{"compound": "amorphous Ta9.8Ti9.8Si5.4Te6.7O68.3", "method": "r2SCAN+rVV10", "remark": "a learned potential made the glass", "average Z*(O) [e]": -2.32, "average Z*(Si) [e]": 3.95, "average Z*(Ta) [e]": 6.14, "average Z*(Te) [e]": 4.30, "average Z*(Ti) [e]": 4.86}
{"compound": "amorphous HfSiO4", "method": "r2SCAN+rVV10", "remark": "a learned potential made the glass", "average Z*(Hf) [e]": 4.52, "average Z*(O) [e]": -2.01, "average Z*(Si) [e]": 3.47}
{"compound": "amorphous Al15.5Hf9.9Sr8.3Y6O60.3", "method": "r2SCAN+rVV10", "remark": "a learned potential made the glass", "average Z*(Al) [e]": 2.71, "average Z*(Hf) [e]": 4.45, "average Z*(O) [e]": -2.14, "average Z*(Sr) [e]": 2.52, "average Z*(Y) [e]": 3.65}
{"compound": "amorphous Al17.5Hf13.4La6.3O62.7", "method": "r2SCAN+rVV10", "remark": "a learned potential made the glass", "average Z*(Al) [e]": 2.84, "average Z*(Hf) [e]": 4.64, "average Z*(La) [e]": 4.10, "average Z*(O) [e]": -2.21}
{"compound": "amorphous Si16.6P8.6B8O66.8", "method": "r2SCAN+rVV10", "remark": "a learned potential made the glass; the cells have voids", "average Z*(B) [e]": 2.37, "average Z*(O) [e]": -1.56, "average Z*(P) [e]": 3.43, "average Z*(Si) [e]": 3.35}
{"compound": "amorphous germanium-sulfur (42 at.% Ge and 58 at.% S)", "method": "r2SCAN+rVV10", "remark": "a learned potential made the glass", "average Z*(Ge) [e]": 2.32, "average Z*(S) [e]": -1.68}
{"compound": "amorphous Al26.1Si14.1O44.9N15", "method": "r2SCAN+rVV10", "remark": "a learned potential made the glass", "average Z*(Al) [e]": 2.78, "average Z*(N) [e]": -2.16, "average Z*(O) [e]": -1.87, "average Z*(Si) [e]": 3.13}
{"compound": "amorphous Si29.3Ca8.8O50.7N11.1", "method": "r2SCAN+rVV10", "remark": "a learned potential made the glass", "average Z*(Ca) [e]": 2.37, "average Z*(N) [e]": -2.08, "average Z*(O) [e]": -1.77, "average Z*(Si) [e]": 3.14}
{"compound": "amorphous arsenic-tellurium-selenium-sulfur (16 at.% As, 10 at.% Te, 48 at.% Se and 26 at.% S)", "method": "r2SCAN+rVV10", "remark": "a learned potential made the glass", "average Z*(As) [e]": 1.76, "average Z*(S) [e]": -0.79, "average Z*(Se) [e]": -0.33, "average Z*(Te) [e]": 0.89}
{"compound": "amorphous silicon-tellurium-sulfur (46 at.% Si, 14 at.% Te and 40 at.% S)", "method": "r2SCAN+rVV10", "remark": "a learned potential made the glass", "average Z*(S) [e]": -1.49, "average Z*(Si) [e]": 1.51, "average Z*(Te) [e]": -0.80}
{"compound": "amorphous Ge35Te44Se21", "method": "r2SCAN+rVV10", "remark": "a learned potential made the glass", "average Z*(Ge) [e]": 2.19, "average Z*(Se) [e]": -1.77, "average Z*(Te) [e]": -0.90}
{"compound": "amorphous In50Zn50 oxide", "method": "r2SCAN+rVV10", "remark": "a learned potential made the glass", "average Z*(In) [e]": 3.21, "average Z*(O) [e]": -2.13, "average Z*(Zn) [e]": 2.13}